Calculated properties

Q: What does SCAN give for GaLu₂InO₆ (gallium lutetium indium oxide) (R3, rhombohedral) (remark: doubtful: it includes the strain energy of another functional's geometry)?
A: The formation energy referenced to the R3 phases of GaIn₃O₆ and GaLu₃O₆ is 1.282 meV per atom.